Simulation summary

formula  symmetry  method  result
Yb₂Sn  P6₃/mmc  PBEsol  average linear CTE at 300 K from full quasi-harmonic PBEsol calculations 19.7 10⁻⁶/K; fraction of the positive thermal expansion canceled by negative-Grüneisen modes at 300 K (PBEsol) 0.0 %; adiabatic dT/dP at T = 300 K (DFT-PBEsol) 10.1 K/GPa
LaPd₂Ga₂  P4/nmm  PBEsol, fully quasi-harmonic  average linear CTE at 300 K from full quasi-harmonic PBEsol calculations 13.4 10⁻⁶/K